Calculated properties

[r2SCAN+rVV10] K2Al2As2O7 [P-3m1]: ħω_ph at 90% of cumulative ionic screening = 106 meV
[r²SCAN] Ca3YBC5 [Pm]: ħω_ph at 90% of cumulative ionic screening = 71 meV